intermetallic Y<sub>3</sub>CoGa<sub>3</sub> (#12) was studied in r²SCAN (remark: metallic, and in good metals electrons carry most of the heat), where its bulk over shear modulus equals 1.60, its longitudinal sound speed equals 4.81 km/s, its transverse sound speed equals 2.81 km/s, its mean sound speed equals 3.12 km/s, its Debye temperature equals 333 K and its minimum lattice thermal conductivity equals 0.75 W/(m K).
Within r2SCAN+rVV10, rubidium sodium hafnium sulfide (RbNaHfS<sub>3</sub>) (#15) is found to have a cohesive energy with spin-orbit coupling of 4.60 eV/atom.
niobium manganese arsenide (NbMnAs) (#189) was studied in r²SCAN, where its magnetic moment equals 0.31 μB per atom.
TlCuAlF6 (C2) was studied in r2SCAN+U, where its field gradient Vzz (Al) equals -0.43 ×10²¹ V/m², its field gradient's asymmetry (Al) equals 0.56, its quadrupole coupling size (Al) equals 1.54 MHz and its highest NQR line (Al) equals 0.437 MHz.